DFT results

gaseous CrOCl2, name: dichlorooxochromium; ωB97M-V//ωB97X-D3(BJ) (remark: spin-contaminated); Cl 3p weight in the hole orbital created by vertical ionization: 58 %; Cr 3d weight in the hole orbital created by vertical ionization: 39 %; RMS radius of the vertically ionized orbital: 1.8 Å
gaseous Si3Cl8, name: octachlorotrisilane; ωB97M-V//ωB97X-D3(BJ); Cl 3p weight in the hole orbital created by vertical ionization: 56 %; Si 3p weight in the hole orbital created by vertical ionization: 30 %; Si 3s weight in the hole orbital created by vertical ionization: 7 %; fraction of the vertically ionized orbital outside the occupied free-atom shells: 6 %; RMS radius of the vertically ionized orbital: 2.6 Å
gaseous BMe2(SiCl3), name: dimethyl(trichlorosilyl)borane; ωB97M-V//ωB97X-D3(BJ); Cl 3p weight in the hole orbital created by vertical ionization: 34 %; B 2p weight in the hole orbital created by vertical ionization: 24 %; C 2p weight in the hole orbital created by vertical ionization: 14 %; Si 3p weight in the hole orbital created by vertical ionization: 10 %; H 1s weight in the hole orbital created by vertical ionization: 8 %; Si 3s weight in the hole orbital created by vertical ionization: 4 %
gaseous HfCl4(OH2), name: aquatetrachlorohafnium; ωB97M-V//ωB97X-D3(BJ); Cl 3p weight in the hole orbital created by vertical ionization: 99 %; RMS radius of the vertically ionized orbital: 2.2 Å
gaseous TaFCl4, name: tetrachlorofluorotantalum; ωB97M-V//ωB97X-D3(BJ); Cl 3p weight in the hole orbital created by vertical ionization: 99 %; RMS radius of the vertically ionized orbital: 2.0 Å
gaseous HfFCl3, name: trichlorofluorohafnium; ωB97M-V//ωB97X-D3(BJ); Cl 3p weight in the hole orbital created by vertical ionization: 100 %; RMS radius of the vertically ionized orbital: 2.4 Å
gaseous AuCl(PF3), name: chloro(trifluorophosphine)gold; ωB97M-V//ωB97X-D3(BJ); Cl 3p weight in the hole orbital created by vertical ionization: 87 %; Au 5d weight in the hole orbital created by vertical ionization: 9 %; RMS radius of the vertically ionized orbital: 1.5 Å
gaseous GaCl3(py), name: trichloro(pyridine)gallium; ωB97M-V//ωB97X-D3(BJ); Cl 3p weight in the hole orbital created by vertical ionization: 100 %; RMS radius of the vertically ionized orbital: 2.3 Å